Computed values

At the HSE06 level, HfIr₂Zn (110) [Fm3̄m, cubic] (film 11.0 angstroms in thickness) (remark: doubtful: it includes the strain energy of another functional's geometry) shows an E_surf of 2.4 J/m2. At the HSE06 level, HfTa₂C₂ [Immm, orthorhombic] shows a near-Fermi-level density of states (DOS, window half-width ≈ 0.4 eV) of 0.249 states/eV per atom. At the r²SCAN level, ordered Mo₁.₅W₀.₅Sb₃ [Cm, monoclinic] shows a volume of 21 Å3/atom. At the HSE06 level, Ga₁₉Pb₂N₉P₁₂ [P1, triclinic] (distant dopant pair) (remark: doubtful: it includes the strain energy of another functional's geometry) shows an E_int of the pair (< 0 for attraction) of -0.116 eV. According to PBEsol, ordered In₀.₂₅Ga₀.₇₅P [P4̄m2, tetragonal] has a computed largest eigenvalue gap in the neighborhood of the Fermi level of 1.282 eV and a computed occupied-unoccupied gap of 1.282 eV. According to LDA, HfCuSn [I4/mmm, tetragonal] has a near-Fermi-level density of states (DOS, window half-width ≈ 0.4 eV) of 0.383 states/eV per atom. According to PET-OMAD-S+D3(BJ) (machine-learned potential), Li₄ZnN₂ (112̄0) [R3̄m, rhombohedral] (film 3.6 angstroms in thickness) has an E_surf of 1.2 J/m2. According to PBEsol, Hf4Ta3MoNb4 [I4mm] has a ΔE_f of 0.0 eV atom⁻¹.